Calculated properties

Formula  Symmetry  System  Functional  Relative volume variation [%]
hexagonal Hg6PAs  P-6m2, #187  at p = 2 GPa  PBE+D3(BJ)  -3.506
PdNi6Cu2Sn3  P-3m1  at 1.5 GPa  PBEsol  -0.831
trigonal Mg2Cd4S3Se3  P3m1, #156  at p = 2 GPa  r2SCAN  -3.289
tetragonal lithium lead titanium oxide Li2PbTiO4  I-4m2, #119  at p = 4 GPa  PBE  -3.373
Hf2Ti3O10  R-3m  at 10 GPa  PBE  -3.707
trigonal hafnium titanium aluminum nitride Hf2Ti2AlN3  P-3m1, #164  at p = 4 GPa  PBEsol  -1.846
rhombohedral indium gallium aluminum phosphide In2Ga2AlP5  R3m, #160  at p = 1.5 GPa  PBE  -2.057
tetragonal GeBi2S2Te2  I-4m2, #119  at p = 4 GPa  PBEsol  -6.600
PtSnWSe6  P3m1  at 0.5 GPa  rev-vdW-DF2  -1.447
trigonal ReWS2Se2  P3m1, #156  at p = 4.5 GPa  PBE+D3(BJ)  -6.284
rhombohedral Zn5S3Se2  R3m, #160  at p = 2 GPa  PBEsol  -2.568
monoclinic molybdenum ruthenium phosphide Mo3Ru3P2  Pm, #6  at p = 6 GPa  PBEsol  -2.366